- GaN, +1.5% [11̄00]/[0001] shear strain: PBEsol frequency of the lowest Γ-point optical mode (negative values denote imaginary frequencies) 137.8 cm⁻¹
- CoN2 (P-3m1), on the lattice of CoO2: vdW-DF-cx frequency of the lowest Γ-point optical mode (negative values denote imaginary frequencies) -318.3 cm⁻¹
- Ti₂Si₃C₅ (R3m, no. 160): PET-MAD-S 1.6 (machine-learned potential) frequency of the lowest Γ-point optical mode (negative values denote imaginary frequencies) 103.1 cm⁻¹
- YOI (P4/nmm, no. 129): PBE+D3(BJ) frequency of the lowest Γ-point optical mode (negative values denote imaginary frequencies) 55.23 cm⁻¹, direction-averaged optical dielectric constant 4.938, direction-averaged n(0) 2.222, linear birefringence (e-ray index minus o-ray index) -0.192
- RuCuAl₄ (P4/nmm, no. 129), (001)-plane biaxial strain: -1%: PET-OMat-S (machine-learned potential) frequency of the lowest Γ-point optical mode (negative values denote imaginary frequencies) 42.20 cm⁻¹
- Al₄C₂Si (R3m, no. 160): PET-MAD-S 1.6 (machine-learned potential) frequency of the lowest Γ-point optical mode (negative values denote imaginary frequencies) 105.0 cm⁻¹
- ordered In₀.₅Ga₀.₅Se (R3m, no. 160): SevenNet-l3i5+D3(BJ) (machine-learned potential) frequency of the lowest Γ-point optical mode (negative values denote imaginary frequencies) 33.69 cm⁻¹
- TiNb₂CN₂ (P3m1, no. 156): SevenNet-l3i5 (machine-learned potential) frequency of the lowest Γ-point optical mode (negative values denote imaginary frequencies) 103.2 cm⁻¹
- HgMgSe2 (P3m1): MACE-MPA-0 (machine-learned potential) frequency of the lowest Γ-point optical mode (negative values denote imaginary frequencies) 40.73 cm⁻¹
- 2H-CuAlO₂, (0001)-plane biaxial strain: -2.4%: rigid-ion Morse (force field) frequency of the lowest Γ-point optical mode (negative values denote imaginary frequencies) -89.54 cm⁻¹
- Ga4AsP3 (Amm2): SevenNet-l3i5 (machine-learned potential) frequency of the lowest Γ-point optical mode (negative values denote imaginary frequencies) 71.61 cm⁻¹
- ZnSe (P4/nmm), -3% biaxial strain in the (001) plane: PBE+D3(BJ) frequency of the lowest Γ-point optical mode (negative values denote imaginary frequencies) 84.49 cm⁻¹, direction-averaged optical dielectric constant 7.466 [lab value: unstrained ZnSe (zincblende, F-43m): electronic permittivity 6.2 (300 K)]
- Ni₄AuCuSn₂ (Amm2, no. 38): SevenNet-l3i5 (machine-learned potential) frequency of the lowest Γ-point optical mode (negative values denote imaginary frequencies) 56.97 cm⁻¹
- tetragonal ZrOS: PET-OMAD-S (machine-learned potential) frequency of the lowest Γ-point optical mode (negative values denote imaginary frequencies) 163.2 cm⁻¹
- NdCoB₂ (Pmn2₁, no. 31): PET-OMat-S (machine-learned potential) frequency of the lowest Γ-point optical mode (negative values denote imaginary frequencies) 33.69 cm⁻¹
- ScMg2Se3F (P-6m2), +3% biaxial strain in the (0001) plane: PBEsol frequency of the lowest Γ-point optical mode (negative values denote imaginary frequencies) 79.47 cm⁻¹, direction-averaged optical dielectric constant 7.870, direction-averaged n(0) 2.805
- Zn₇S₄Se₃ (R3m, no. 160), 29% unlike-species pairs, R3m ordering: PET-MAD-S 1.6 (machine-learned potential) frequency of the lowest Γ-point optical mode (negative values denote imaginary frequencies) 32.76 cm⁻¹
- GeSiC2 (P63mc), on the lattice of TiSiC2: PBE frequency of the lowest Γ-point optical mode (negative values denote imaginary frequencies) 125.4 cm⁻¹, direction-averaged optical dielectric constant 7.744, direction-averaged n(0) 2.783, linear birefringence (e-ray index minus o-ray index) 0.027
- zinc-blende CuCl, (110)-plane biaxial strain: -0.75%: CHGNet 0.3.0+D3(BJ) (machine-learned potential) frequency of the lowest Γ-point optical mode (negative values denote imaginary frequencies) 190.1 cm⁻¹
- ordered In₀.₅Ga₀.₅S₀.₅Se₀.₅ (Cm, no. 8): PBE+D3(BJ) frequency of the lowest Γ-point optical mode (negative values denote imaginary frequencies) 75.04 cm⁻¹
- KNa2Cl3 (Immm): SevenNet-l3i5 (machine-learned potential) frequency of the lowest Γ-point optical mode (negative values denote imaginary frequencies) 63.34 cm⁻¹
- SnWO₅ (Pmm2, no. 25): MACE-MPA-0 (machine-learned potential) frequency of the lowest Γ-point optical mode (negative values denote imaginary frequencies) -96.14 cm⁻¹
- graphite (C) (P6₃/mmc, no. 194): optB88-vdW frequency of the lowest Γ-point optical mode (negative values denote imaginary frequencies) 48.18 cm⁻¹
- LuTlPI (R3m, no. 160), -3.6% (0001) biaxial strain, out-of-plane dimension fixed: PBE+D3(BJ) frequency of the lowest Γ-point optical mode (negative values denote imaginary frequencies) 50.89 cm⁻¹